Computed values

## Co3Cu (space group #12)
PBE results
DOS within ~0.4 eV of EF: 0.979 states/eV per atom
spin polarisation near the Fermi level: -61.69 %
largest local magnetic moment (spin contribution): 1.606 μ_B

## Ti2Al3Si (space group Pm)
AM05 results
DOS within ~0.4 eV of EF: 0.595 states/eV per atom

## W3ReS8 (space group #25), substitutional chlorine on the sulfur site (site 4 of 4), 12.5% Cl
PBE+D3(BJ) results
DOS within ~0.4 eV of EF: 0.186 states/eV per atom

## Y2CH2 (space group #164)
SCAN results
DOS within ~0.4 eV of EF: 0.098 states/eV per atom

## YInN2 (space group #123), neutral missing yttrium atom, 32-atom cell
PBEsol results
remark: doubtful
DOS within ~0.4 eV of EF: 0.411 states/eV per atom

## MnP-type PtGe (space group Pnma)
rev-vdW-DF2 results
DOS within ~0.4 eV of EF: 0.271 states/eV per atom

## ordered Sn0.375Si0.625 (space group #156), substitutional magnesium on the silicon site (site 3 of 5), 1 in 20
LDA results
DOS within ~0.4 eV of EF: 0.137 states/eV per atom

## ordered Al1.5In0.5CO (space group #156)
r²SCAN results
DOS within ~0.4 eV of EF: 0.083 states/eV per atom